First-principles data

r²SCAN+U run on SrMn3O4 in P3121 finished: density = 4.65 g/cm³, energy above competing phases = 55 meV/atom
r²SCAN run on CuThNTe in P4/nmm finished: formation energy = -1.3 eV/atom
r²SCAN+rVV10 run on AgTe₂ in Pa3̄ finished: density = 7.15 g/cm³, cohesive energy = 2.76 eV/atom, states at Fermi level = 0.586 per eV per atom
r²SCAN+rVV10 run on NiSnSb₂S₆ in P2₁/c finished: largest atomic moment = 1.37 μB, magnetisation = 0.00 T, lead of parallel spins over the best other order = -16.4 meV per magnetic atom